First-principles data

Q: What does PBEsol give for the (010) orthorhombic MoWGe$_4$ surface [Cmmm] (film thickness 4.1 Å)?
A: The density of states N(E) averaged over approximately E$_F$ ± 0.2 eV is 1.190 states/eV per atom.